crystal; symmetry; case; functional; remark; result
Al6 Ge5; #167; C-on-Al substitution (C_Al), doped with 4.17% carbon; HSE06; -; computed occupied-unoccupied gap 0.000 eV
Ga3Al3AsSb5; P3m1; Cd substituting for Ga (site 2 of 3), 1 in 12; HSE06; -; computed occupied-unoccupied gap 0.000 eV
Ge2 S1 Sb4 Te7; #8; -; HSE06; -; computed occupied-unoccupied gap 0.122 eV
Li2 Sb1; #190; As-on-Sb substitution (As_Sb) (11-fold site), substituted fraction x = 1/12; HSE06; -; computed occupied-unoccupied gap 0.000 eV
Se2 Te4 W3; #187; I-on-Se substitution (I_Se), substituted fraction x = 1/8; HSE06; -; computed occupied-unoccupied gap 0.000 eV
Cu2ZnGeTe4; I-42m; -; r²SCANh; -; computed occupied-unoccupied gap 0.367 eV
KC2N2I; C2/m; neutral N vacancy, 24-atom cell; HSE06; -; "computed occupied-unoccupied gap 1.693 eV; total magnetization of the cell 1 μB; highest spin magnetic moment among all atomic sites 0.610 μB"
Mg2BiPO6; Cmcm; Ge substituting for P, 1 in 4; DD-r²SCANH; -; "computed occupied-unoccupied gap 3.763 eV; total magnetization of the cell 1 μB; highest spin magnetic moment among all atomic sites 0.798 μB"
4H-carborundum; #186; Rh-on-Si substitution (Rh_Si) (site 2 of 2), substituted fraction x = 1/16; HSE06; -; computed occupied-unoccupied gap 0.000 eV
B20 RuGe; #198; Se-on-Ru substitution (Se_Ru), substituted fraction x = 1/16; r²SCAN0; doubtful: the step to a band edge, which was taken from another method's bands, may not hold here; computed occupied-unoccupied gap 0.000 eV
In3 N2 P1; #146; neutral P vacancy defect (Vac_P) (site 1 of 2), supercell size: 24 atoms; r2SCAN; -; computed occupied-unoccupied gap 0.000 eV
wurtzite indium mononitride; -; Mn-on-In substitution (Mn_In), doped with 4.17% manganese; PBEsol; doubtful: the moment doesn't fit the electron count, so bands are partly filled on this k-mesh; computed occupied-unoccupied gap 0.000 eV
YWB4; Pbam; Hf substituting for Y, 1 in 8; HSE06; -; computed occupied-unoccupied gap 0.000 eV
ZrTi2SnS8; P2/m; neutral Sn-on-Ti antisite (site 2 of 2), 24-atom cell; r²SCAN+D3(BJ); -; computed occupied-unoccupied gap 0.000 eV
Cs2RbOCl; Cmcm; P substituting for O, 1 in 6; TASK; -; computed occupied-unoccupied gap 1.065 eV
Mo1 S4 Se2 Te2 W3; #156; P-on-S substitution (P_S) (site 4 of 4), substituted fraction x = 1/16; HSE06+D3(BJ); -; computed occupied-unoccupied gap 0.000 eV
O7 Sn2 Sr3; #63; Ge-on-O substitution (Ge_O) (site 1 of 4), substituted fraction x = 1/14; HISS; -; computed occupied-unoccupied gap 1.012 eV
Cd1 Co2 F6; #162; -; PBEsol; -; computed occupied-unoccupied gap 0.261 eV
Au1 K5 O2 Te1; #123; neutral K vacancy defect (Vac_K) (10-fold site), supercell size: 36 atoms; r²SCANh; -; "computed occupied-unoccupied gap 0.000 eV; total magnetization of the cell 1 μB; highest spin magnetic moment among all atomic sites 0.121 μB"
Cd2 Hg4 Se3 Te3; #8; -; rMS-RPBEl; -; computed occupied-unoccupied gap 0.026 eV
O6 Ru1 Sc1 Sr2; #148; -; SOGGA; "not the ground state; doubtful: the moment doesn't fit the electron count, so bands are partly filled on this k-mesh"; computed occupied-unoccupied gap 0.000 eV
US2O9; P-1; N substituting for O (site 1 of 9), 1 in 18; r²SCAN0; -; "computed occupied-unoccupied gap 3.978 eV; total magnetization of the cell 1 μB; highest spin magnetic moment among all atomic sites 0.477 μB"
Ir1 Ta1 Zn2; #119; neutral Zn vacancy defect (Vac_Zn) (site 2 of 2), supercell size: 32 atoms; PBEsol; -; computed occupied-unoccupied gap 0.000 eV
Ag1 Cr1 S4 Ti1; #24; Ta-on-Ti substitution (Ta_Ti), substituted fraction x = 1/4; revTPSS; doubtful: the moment doesn't fit the electron count, so bands are partly filled on this k-mesh; computed occupied-unoccupied gap 0.000 eV